DFT results

Within HSE06+D3(BJ), Bi3InS2Te4 in R3m is found to have a theoretical smallest valence-to-conduction band gap at the same k-point of 0.774 eV.